Simulation summary

monoclinic VMo$_4$Ge$_3$ in C2/c, neutral molybdenum-site vacancy, 32-site supercell by r2SCAN+SOC → density of states within about 0.4 eV of the Fermi level 0.612 states/eV per atom